## Ta2W2S3Se5 [P3m1], neutral S-on-W antisite (site 2 of 2), 36-atom cell
r2SCAN+rVV10 results
mean radial displacement of the defect's first coordination shell (positive outward): 0.093 angstrom
maximum host-atom displacement Δr_max: 0.171 angstrom

## PbGe2Br6, sheet
LDA results
electron affinity χ: 4.55 eV

## (1 0 0) AgHg2BSe4 surface [No. 82], 8.6 Å film
r²SCAN results
valence band maximum below the vacuum level: 5.07 eV

## Cs3As2Cl9 [No. 164], Rb-for-Cs substitution (site 2 of 2), 1 in 6
DD-RSH-CAM results
calculated largest spacing between adjacent energy levels near the Fermi level: 4.550 eV
calculated electronic gap between occupied and empty levels: 4.550 eV

## Ta-Rh compound Ta4Rh3 [No. 191], neutral N interstitial, 28-atom cell, Ta-rich
HSE results
remark: doubtful: it includes the strain energy of another functional's geometry
ΔEf: -0.71 eV

## HfZr2SnSe8 [P-3m1], Pb substituting for Sn, 1 in 4
HSE06+D3(BJ) results
calculated largest spacing between adjacent energy levels near the Fermi level: 0.394 eV
calculated electronic gap between occupied and empty levels: 0.394 eV

## (0 1 0) Mg3S2Se surface [No. 71], 7.9 Å film
HISS results
calculated minimum direct energy gap: 3.861 eV

## YbPt2B (ytterbium platinum boride) [No. 180], (11-20)-oriented surface, 8.9 Å film
v2-sregTM results
density of states within about 0.2 eV of the Fermi energy: 0.346 states/eV per atom

## ScIn5N6 (scandium indium nitride) [No. 156], neutral missing In atom (site 5 of 5), 36-atom cell
r²SCAN results
remark: doubtful
largest single-site spin moment (m_max): 0.559 μ_B

## (1 1 0) lithium gallate surface [No. 122], 4.7 Å film
GGA-PBEsol results
electron affinity χ: 3.37 eV

## Ge5Si2C9 [No. 6]
BEEF-vdW results
density of states within about 0.4 eV of the Fermi energy: 0.170 states/eV per atom

## CuHgInTe3 [Cm]
GGA-PBEsol results
cell volume per atom: 31.1 Å³/atom

## Sc-In-Al compound Sc6InAl5 [No. 12], Cd-for-Al substitution (site 3 of 3), 1 in 10
EV93 results
density of states within about 0.4 eV of the Fermi energy: 0.544 states/eV per atom

## Rh2Pd [P-3m1], neutral Rh vacancy, 27-atom cell, Pd-rich
GGA-PBEsol results
ΔEf: 1.92 eV

## Y-Rh-Al compound Y2RhAl8 [No. 123]
HSE results
density of states within about 0.4 eV of the Fermi energy: 0.244 states/eV per atom

## Si6C [R3m], S substituting for C (site 1 of 2), 1 in 8
AM05 results
density of states within about 0.4 eV of the Fermi energy: 0.074 states/eV per atom

## Mg-Pt compound Mg2Pt [No. 140], (1 0 1)-oriented surface, 10.5 Å film
r2SCAN+SOC results
specific surface energy: 1.24 J/m^2

## W2S5O [C2/m]
HSE results
remark: doubtful: it relaxed to a cell whose proportions differ from the given one's by over 8%
ΔH_mix relative to WO3 (P4/nmm) and WS3 (P4/nmm): 15.38 meV/atom

## Ba8Ag2AsP [C2/m]
r²SCAN results
mass density: 3.797 g/cm3
nearest-neighbor distance averaged over all atoms: 3.217 angstrom
lattice constant a: 15.87 angstrom
lattice constant b: 9.453 angstrom
cell parameter along the c axis: 11.41 angstrom
conventional unit cell angle β: 133.5 degrees

## Hf3FeRh2 [P4/mmm], (101) surface, 11.9 Å film
HSE results
calculated bandgap energy: 0.00 eV

## In7GaSe8, neutral In vacancy (site 1 of 3) in a sheet, 32-atom cell
HSE results
calculated largest spacing between adjacent energy levels near the Fermi level: 0.635 eV
calculated electronic gap between occupied and empty levels: 0.000 eV

## MgNiZn11 [P-1], neutral O interstitial, 26-atom cell
r²SCAN results
density of states within about 0.4 eV of the Fermi energy: 0.271 states/eV per atom

## Sr3Pd2Ge4 (strontium palladium germanide) [No. 12], (0 0 1)-oriented surface, 17.5 Å film
GGA-PBEsol results
workfunction: 3.49 eV

## cobalt metaborate [No. 15], Sb-for-Co substitution, 12.5% Sb
GGA-PBEsol results
remark: not the ground state
total spin moment per cell: 20 μ_B
largest single-site spin moment (m_max): 2.555 μ_B

## SrSnSeTe [Pmm2], neutral Sn-on-Te antisite, 32-atom cell, from the pure elements
r2SCAN+rVV10 results
remark: doubtful
ΔEf: 2.83 eV

## HfPd3Te7Se [No. 156]
BEEF-vdW results
density of states within about 0.4 eV of the Fermi energy: 0.453 states/eV per atom

## CaCrO3 [Pnma], (001) surface, 10.5 Å film
optPBE-vdW results
remark: not the ground state
density of states within about 0.2 eV of the Fermi energy: 0.595 states/eV per atom
spin polarization near EF: 100 %
largest single-site spin moment (m_max): 2.116 μ_B

## (0 0 1) CuPSe surface [No. 62], 5.4 Å film
r²SCAN results
workfunction: 4.93 eV

## InAlPSb [No. 156]
PET-OMat-S (machine-learned potential) results
B0: 48 GPa

## HfTi3O8 [Cm], neutral O vacancy (site 1 of 8), 36-atom cell
r²SCAN results
remark: doubtful: the moment doesn't fit the electron count, so bands are partly filled on this k-mesh
calculated largest spacing between adjacent energy levels near the Fermi level: 2.900 eV
calculated electronic gap between occupied and empty levels: 0.000 eV

## Ba3W2O9 (barium tungsten oxide) [No. 167], Rb-for-Ba substitution, 1 in 6
TASK results
total spin moment per cell: 0.995 μ_B
largest single-site spin moment (m_max): 0.661 μ_B

## langasite-type Sr3Fe3Si2NbO14, Ge-for-Si substitution, 1 in 6
r²SCAN results
remark: not the ground state
total spin moment per cell: 45 μ_B
largest single-site spin moment (m_max): 3.893 μ_B